Calculated properties

compound & space group & system & theory & remark & result \\
\hline
rhombohedral ordered SrSe0.5Te0.5 & #166 & - & DFT-r2SCAN & - & calculated electronic band gap 2.21 eV \\
RuNi2Ge3 & P4/mmm & - & DFT-HSE06 & - & formation energy -0.16 eV/atom \\
L12 InAg3 & - & +1% [111] uniaxial strain, lateral dimensions fixed & DFT-HSE06 & doubtful: the k-mesh, or the interpolation on it, may be too coarse & energy difference ΔE with respect to the unstrained lattice 0.863 meV per atom; σ (uniaxial, tension positive) 1.410 GPa \\
trigonal TlLiS & #156 & - & DFT-r2SCAN & - & D_calc 5.466 g/cm3; average nearest-neighbor distance ⟨d_NN⟩ 2.570 angstrom; a-axis lattice constant 3.974 angstrom; unit-cell edge length c 5.407 angstrom; mean distance d_avg of the 3 nearest atoms from the Li site 2.390 angstrom \\